{"formula": "LiBeBO3", "sg": "C222", "xc": "r2SCAN", "density ρ [g/cm^3]": 2.99, "energy relative to the most stable decomposition products [meV atom⁻¹]": 125, "cohesive energy [eV/atom]": 5.92}
{"formula": "Eu2ZnN2", "sg": "I4/mmm", "xc": "r2SCAN", "density ρ [g/cm^3]": 7.85, "energy relative to the most stable decomposition products [meV atom⁻¹]": -26, "cohesive energy [eV/atom]": 4.00, "density of states at the Fermi level [per eV per atom]": 0.83}
{"formula": "Na2Ni3O6", "sg": "C2/m", "xc": "r2SCAN+U", "density ρ [g/cm^3]": 4.63, "energy relative to the most stable decomposition products [meV atom⁻¹]": -3}
{"formula": "trigonal Sr6Ac2O9", "sg": "P-31m, trigonal", "xc": "r2SCAN", "density ρ [g/cm^3]": 5.84, "energy relative to the most stable decomposition products [meV atom⁻¹]": 88, "cohesive energy [eV/atom]": 5.62}
{"formula": "2H-LiTaS2", "sg": "P63/mmc, hexagonal", "xc": "r2SCAN+rVV10", "density ρ [g/cm^3]": 6.75, "energy relative to the most stable decomposition products [meV atom⁻¹]": -55, "cohesive energy [eV/atom]": 5.49}
{"formula": "monoclinic Co3InSe4", "sg": "C2, monoclinic", "xc": "r2SCAN", "density ρ [g/cm^3]": 5.53, "energy relative to the most stable decomposition products [meV atom⁻¹]": 45, "cohesive energy [eV/atom]": 3.70}
{"formula": "AlB2-type TiB2", "sg": "P6/mmm", "xc": "PBE", "density ρ [g/cm^3]": 4.50, "cohesive energy [eV/atom]": 6.99, "density of states at the Fermi level [per eV per atom]": 0.13, "observed": "density 4520 kg/m³ (hexagonal), cohesive energy 6.53 eV per atom (hexagonal, atomization energy from thermochemical data at 298 K)"}
{"formula": "rhombohedral BaNi(CO3)2", "sg": "R-3c, rhombohedral", "xc": "r2SCAN", "density ρ [g/cm^3]": 4.30, "energy relative to the most stable decomposition products [meV atom⁻¹]": 33, "cohesive energy [eV/atom]": 5.79}
{"formula": "La3Au3Bi4", "sg": "I-43d", "xc": "PBE", "density ρ [g/cm^3]": 10.76, "energy relative to the most stable decomposition products [meV atom⁻¹]": -67, "cohesive energy [eV/atom]": 4.03}
{"formula": "c-BN", "xc": "PBE", "density ρ [g/cm^3]": 3.46, "energy relative to the most stable decomposition products [meV atom⁻¹]": 77, "cohesive energy [eV/atom]": 6.94, "observed": "density 3.5 g/cm³ (cubic (zincblende), X-ray lattice constant), cohesive energy 6.8 eV per atom (zincblende)"}
{"formula": "orthorhombic ScCoGa", "sg": "Pnma, orthorhombic", "xc": "r2SCAN", "density ρ [g/cm^3]": 6.06, "energy relative to the most stable decomposition products [meV atom⁻¹]": 37, "cohesive energy [eV/atom]": 4.34, "density of states at the Fermi level [per eV per atom]": 0.75}
{"formula": "SrHgBi", "sg": "P-6m2", "xc": "r2SCAN", "density ρ [g/cm^3]": 8.19, "cohesive energy [eV/atom]": 2.05, "density of states at the Fermi level [per eV per atom]": 0.72}
{"formula": "CsTlCl3", "sg": "Fm-3m", "xc": "r2SCAN", "density ρ [g/cm^3]": 4.23, "energy relative to the most stable decomposition products [meV atom⁻¹]": 4, "cohesive energy [eV/atom]": 2.90}
{"formula": "tetragonal Li4N2(CN2)", "sg": "P4/mmm, tetragonal", "xc": "r2SCAN", "density ρ [g/cm^3]": 1.56, "energy relative to the most stable decomposition products [meV atom⁻¹]": 56, "cohesive energy [eV/atom]": 4.22}
{"formula": "rhombohedral Sb2Se3", "sg": "R-3m, rhombohedral", "xc": "r2SCAN", "density ρ [g/cm^3]": 5.63, "energy relative to the most stable decomposition products [meV atom⁻¹]": 25, "cohesive energy [eV/atom]": 2.80, "observed": "Sb2Se3 (Pnma): density 5.81 g/cm³ (300 K), cohesive energy 2.82 eV per atom (heats of formation)"}
{"formula": "AuCd", "sg": "P31m", "xc": "r2SCAN", "density ρ [g/cm^3]": 13.66, "energy relative to the most stable decomposition products [meV atom⁻¹]": -6, "cohesive energy [eV/atom]": 2.46, "density of states at the Fermi level [per eV per atom]": 0.19, "observed": "density 14.02 g/cm³ (trigonal, 298 K, X-ray density, X-ray diffraction)"}
{"formula": "monoclinic As2O3", "sg": "Cc, monoclinic", "xc": "r2SCAN+rVV10", "density ρ [g/cm^3]": 4.13, "cohesive energy [eV/atom]": 4.20, "observed": "As2O3 (arsenolite, Fd-3m): density 3.865 g/cm³ (X-ray density); As2O3 (arsenolite, Fd-3m): cohesive energy 4.1007 eV per atom (0 K)"}
{"formula": "rhombohedral NaSnSb", "sg": "R3m, rhombohedral", "xc": "r2SCAN", "density ρ [g/cm^3]": 4.57, "cohesive energy [eV/atom]": 2.60}
{"formula": "YMn4B", "sg": "P6/mmm", "xc": "r2SCAN", "density ρ [g/cm^3]": 6.05, "cohesive energy [eV/atom]": 4.03, "density of states at the Fermi level [per eV per atom]": 0.826}
{"formula": "orthorhombic VWSi", "sg": "Pnma, orthorhombic", "xc": "r2SCAN", "density ρ [g/cm^3]": 10.65, "cohesive energy [eV/atom]": 6.11, "density of states at the Fermi level [per eV per atom]": 0.58}
{"formula": "Fe3Co3Si2", "sg": "P-4m2", "xc": "r2SCAN", "density ρ [g/cm^3]": 7.66, "energy relative to the most stable decomposition products [meV atom⁻¹]": -18, "cohesive energy [eV/atom]": 5.07, "density of states at the Fermi level [per eV per atom]": 0.20}
{"formula": "monoclinic RbAg3Te2", "sg": "C2/m, monoclinic", "xc": "r2SCAN", "density ρ [g/cm^3]": 6.33, "energy relative to the most stable decomposition products [meV atom⁻¹]": -31, "cohesive energy [eV/atom]": 2.79}
{"formula": "cubic SrIrAs", "sg": "P213, cubic", "xc": "PBE", "density ρ [g/cm^3]": 8.25, "energy relative to the most stable decomposition products [meV atom⁻¹]": -32, "cohesive energy [eV/atom]": 4.73, "density of states at the Fermi level [per eV per atom]": 0.22}
{"formula": "monoclinic ZnCrF4", "sg": "P21/c, monoclinic", "xc": "r2SCAN+U", "density ρ [g/cm^3]": 4.39, "energy relative to the most stable decomposition products [meV atom⁻¹]": 46}